Computed values

At the DD-RSH-CAM level, a phosphorus interstitial in rutile MgF₂ (space group P4₂/mnm) (remark: a lower state may be missing; the host's gap may be too wide; this method missed its lab check) shows a transition level above valence band (0/-1) of 9.79 eV, a transition level below conduction band (0/-1) of 4.41 eV, a transition level above valence band (-1/-3) of 11.72 eV and a transition level below conduction band (-1/-3) of 2.49 eV.
At the LAK + Boltzmann transport with a constant mean free path level, beta-Ta₂H (r²SCAN geometry, a < b < c setting) (remark: not checked against measurements) shows a transverse orbital magnetoresistance Δρ/ρ (averaged over three axes, with field times mean free path at 100 T nm) of 0.48 %, a transverse orbital magnetoresistance Δρ/ρ (averaged over three axes, with field times mean free path at 1000 T nm) of 19 %, a longitudinal orbital magnetoresistance Δρ/ρ (averaged over three axes, with field times mean free path at 100 T nm) of 0.19 % and a longitudinal orbital magnetoresistance Δρ/ρ (averaged over three axes, with field times mean free path at 1000 T nm) of 8.2 %.
At the PBE0-D3(BJ)/SMD//B3LYP-D4 with no outer waters level, the aqueous conversion of [Zr(H3SiO4)(OH)4(H2O)]⁻ (distorted octahedral, singlet, ligand bound by 1 O, protonated at O ×3) to [Zr(H3SiO4)(OH)4]⁻ (trigonal bipyramidal, singlet, ligand bound by 1 O, protonated at O ×3) (balanced by liquid water; ligand, in any protonation state: silicate) (remark: not checked against measurements) shows a standard Gibbs energy change at 25 °C of -1.6 kJ/mol.
At the r2SCAN+rVV10 level, a freestanding ZrO₂ membrane with (100) faces and 6 cation layers, derived from the polar oIII polymorph (Pca2_1) (polar c axis, coverage of 4 H₂O per 26 Å² on each face) (remark: not checked against measurements; some molecules are loosely bound and turn easily; sensitive to the arrangement of H) shows a change from the bulk in the spacing between cation layers 1 and 2 (counted from the face with the higher vacuum level) of 0.7 %, a change from the bulk in the spacing between cation layers 2 and 3 (counted from the face with the higher vacuum level) of 0.1 %, a change from the bulk in the spacing between cation layers 3 and 4 (counted from the face with the higher vacuum level) of 0.1 %, a change from the bulk in the spacing between cation layers 4 and 5 (counted from the face with the higher vacuum level) of 0.0 % and a change from the bulk in the spacing between cation layers 5 and 6 (counted from the face with the higher vacuum level) of 0.1 %.
At the PBEsol on r2SCAN geometries level, an Cu atom dissolved interstitially in amorphous Ta₂N (relaxation started from the biggest holes in the network, averaged over sites) (remark: the same calculation in r2SCAN missed its lab check; a learned potential made the glass; the glass settled further at some sites; single hops understate the barrier to diffusion) shows a barrier of the easiest single hop of 1.73 eV and a solution energy at the easiest hop's saddle (against bulk Cu) of 1.53 eV.
According to r2SCAN+rVV10, a C atom (bonded to F and 2 C, and to Ru of the surface; one of 2 alike) of intact adsorbed hexafluorobutadiene on 0.25 ML O(hcp)/Ru(0001)-(2×2) (coverage 0.99 × 10¹⁴ cm⁻²) (remark: at best metastable, as a reacted form is lower; a bond of the surface opens) has a bond length C-F of 1.37 Å, a shortest bond length C-C of 1.43 Å, a longest bond length C-C of 1.55 Å, a bond length C-Ru (to the surface) of 2.15 Å and a height above the adsorbate-free surface's top heavy atom of 1.0 Å.
At the PBE0-D3(BJ)//ωB97X-D3(BJ) level, the gas-phase dissociation MgCl(OEt) → MgCl + OEt (remark: not checked against measurements; a structure keeps a stray imaginary mode) shows a bond dissociation energy at 0 K of 3.72 eV.
At the DFT (r2SCAN) level, an O atom (bonded to 1 Ga and 3 Zn; 3.74 Å from the defect) at an O vacancy holding one H (charge -1; as H on metal; the missing O was bonded to 1 In, 1 Ga and 1 Zn; nearest metals Zn at 1.9 Å, In at 2.2 Å, Ga at 2.4 Å, Ga at 3.0 Å and Ga at 3.4 Å) in amorphous multicomponent oxide with In, Ga and Zn cations in a mole ratio of 2:1:1 (remark: such values missed their lab check; a learned potential made the glass; metals trap two of the electrons, and in HSE06 such forms are almost never as stable as charge +1; includes a lasting rearrangement of the glass) shows a quadrupole coupling C_Q of ¹⁷O of 4.05 MHz and a field-gradient asymmetry η of 0.30.
According to B3LYP-D4/C-PCM with no outer waters, aqueous [FeF2(H2O)4] (octahedral, quintet) has a highest harmonic wavenumber of 3838 cm-1.
According to r2SCAN ΔSCF on r2SCAN+rVV10 geometries, an N atom (bonded to 2 C, and to 2 W of the surface) of intact adsorbed imidazole on adsorbate-free W (110) facet (coverage 0.88 × 10¹⁴ cm⁻²) (remark: not checked against measurements) has a core-level N 1s binding-energy shift (relative to N bonded to 2 C in gaseous imidazole, after adding the adsorbate-free surface's work function) of -0.85 eV, an initial-state part of the N 1s shift (relative to N bonded to 2 C in gaseous imidazole, after adding the adsorbate-free surface's work function) of 2.82 eV and a final-state (screening) part of the N 1s shift (relative to N bonded to 2 C in gaseous imidazole, after adding the adsorbate-free surface's work function) of -3.67 eV.
At the harmonic transition-state theory on RPBE//rev-vdW-DF2 level, the reaction PtO2* → PtO* + O* on Pt(111) shows a log10 of the forward rate constant in s⁻¹ (200 °C) of 0.8, a log10 of the forward rate constant in s⁻¹ (300 °C) of 3.0, a log10 of the forward rate constant in s⁻¹ (400 °C) of 4.5, a log10 of the backward rate constant in s⁻¹ (300 °C, per site at unit coverages) of 2.2 and a log10 of the reaction probability per collision from the gas (300 °C) of -0.1.
According to scalar-relativistic r2SCAN, an isolated pair of neutral N and Al atoms (lowest electronic state found, the interaction energy over the bare nuclei's repulsion) (remark: not checked against measurements) has a screening function (1.3 Å apart) of 0.00227, a screening function (1.4 Å apart) of -9.68e-05 and a screening function (1.5 Å apart) of -0.00156.
According to ωB97M-V/C-PCM//B3LYP-D4, the aqueous cleavage of the Si-Si bond of SiH-Si across the dimer of a nine-atom cage cut from Si(100) and capped with H (a cluster model of silicon) by F⁻ (3 additional explicit H₂O, etchant at 1 mol L⁻¹, associative reaction path) (remark: this method missed its lab check; no saddle was found, so a constrained structure stands in for it) has a Gibbs energy of the second transition state relative to the separated reactants (Si-Si breaks, 25 °C) of 56.2 kJ/mol and a Gibbs energy of the third transition state relative to the separated reactants (Si-O forms, 25 °C) of 66.2 kJ/mol.
At the ωB97M-V/SMD//B3LYP-D4 level, aq. H₂O₂ oxidation of GaCl₂(H₂O)-AsH₂ (Ga-As bond, GaAs cluster model) (1 M etchant, +3 explicit H2O, multi-step oxidation) (remark: this method missed its lab check; B3LYP-D4 and ωB97M-V disagree, so the saddle may be misplaced; probably too high, as this functional overestimates saddles with a long O-O bond; the metal has fewer neighbors than in many solids, so may react far more easily than its film; the metal may hold too few waters; ωB97M-V's barriers on metals are below measured ones) shows a gas-phase electronic part of the Gibbs energy barrier at 25 °C of -24.3 kJ/mol, a continuum solvation part of the Gibbs energy barrier at 25 °C of 76.6 kJ/mol, a zero-point part of the Gibbs energy barrier at 25 °C of -0.8 kJ/mol, a thermal enthalpy part of the Gibbs energy barrier at 25 °C of -0.6 kJ/mol and an entropic (-TΔS) part of the Gibbs energy barrier at 25 °C of 55.4 kJ/mol.
According to r2SCAN-D4//ωB97X-D3(BJ), the gas-phase dissociative electron attachment e⁻ + PtMe3(OH) → PtMe3 + OH⁻ (remark: not checked against measurements) has a thermochemical threshold energy at 0 K of 1.46 eV.
According to RPBE at r2SCAN's lattice, nitrogen at a substitutional site neighboring a nickel interstitial in Si (charge +1, Cs symmetry, local vibrational mode: the only one found about its light atoms) (remark: the structure may be metastable in r2SCAN; further local modes may be missing) has a harmonic wavenumber (64-site cell, one k-point) of 605 cm-1.
According to HSE06 (relaxed in HSE06), interstitial H in amorphous Ga-Zn oxide (Ga:Zn = 1:5) (150-atom sample no. 6, Fermi level at the conduction band minimum, against ½H2) (remark: a learned potential made the glass; not checked against measurements; corrected for the glass's own relaxation) has a formation energy at the most stable site (charge +1) of -0.95 eV.
At the rev-vdW-DF2 level, free-standing 2H-phase WS₂ monolayer with one S atom replaced by CH₃ (remark: the same atoms are lower as another defect; not checked against measurements) shows a formation energy when neutral (from graphite, H2 gas and α-S) of 3.39 eV.
At the HSE06 ΔSCF on r2SCAN+rVV10 geometries level, a Cl atom (bonded to Ta; Cl-Ta 2.35 Å) of intact adsorbed TaCl5 on am-InGaZnO₄ with a surface OH concentration of 6.9 per nm² (coverage 0.86 × 10¹⁴ cm⁻²) (remark: not checked against measurements; one small patch, and a learned potential made the glass; the surface is metastable, as it has a lower form; at best metastable, as a reacted form is lower; a bond of the surface opens) shows a core-level Cl 2p3/2 binding-energy shift (relative to Cl bonded to Ta in gaseous TaCl5, 2.27 Å from its heavy neighbour) of -3.24 eV.
At the DD-RSH-CAM (Thomas-Fermi range) level, amorphous InNbO_x with In/Nb = 5/1 (atomic ratio) (remark: a learned potential made the glass; not checked against measurements; this method's gaps are too wide, to judge by measurements on In-Ga-Zn oxides; larger cells give narrower gaps) shows a calculated gap with tail states of 4.06 eV.
According to DFT (r2SCAN), Ge dangling bond with two Ge and one O back bonds near the Ge(001)/GeO₂ interface (0.9 Å into the Ge from interface 1, total charge +1, reaction: Ge-H + H on an anion → bare Ge + H2) (remark: one path at one site in one model; not checked against measurements) has a reverse barrier of 0.12 eV.
At the DFT (r2SCAN) level, a Si dangling bond (backed by two Si and one O) near the interface of ZrO2/SiO2 on Si(001) (0.5 Å into the Si from interface 4, the lower (001) face of Si against SiO2, Fermi level at the VBM of Si, against H2 molecules) (remark: one site in one model; not checked against measurements) shows a formation energy from the H-passivated site (charge +1) of 1.35 eV, a formation energy from the H-passivated site (charge 0) of 1.32 eV and a formation energy from the H-passivated site (charge -1) of 2.15 eV.
At the DD-RSH-CAM level, bismuth at the aluminum position in ordered In₀.₁₂₅Al₀.₈₇₅N (space group Cm) (ordered compound, not a random alloy, Wyckoff site 2a, 4 × N at d_avg = 1.91 Å) (remark: spin-orbit coupling matters here, and is left out; a charge may not be stable) shows a transition level above valence band (0/-1) of 4.91 eV, a transition level below conduction band (0/-1) of 0.32 eV, a transition level above valence band (-1/-2) of 5.14 eV and a transition level below conduction band (-1/-2) of 0.08 eV.
According to r2SCAN+rVV10, the reaction O-[C3H9Si]* + MoO2Cl2 → O-MoOCl2(O[C3H9Si])* at a full inhibitor layer of (dimethylamino)trimethylsilane (bound by SiMe3(NMe2) + H* → SiC3H9* + C2H7N; 2.8 per nm²) on amorphous SiO₂ film surface with an areal OH density of 4.1/nm² (1.45 nm² supercell) (remark: not checked against measurements; one patch of a glass that a learned potential made; the slab has a lower form) has a reaction energy (from the separated reactants to the adsorbed products) of -0.38 eV.